Simulation summary

atomic H adsorbed on Ir(111) precovered with 7.8 CO per nm², 1.03 nm² cell / rev-vdW-DF2 / minimum adsorbate–surface H–Ir distance: 1.60 angstrom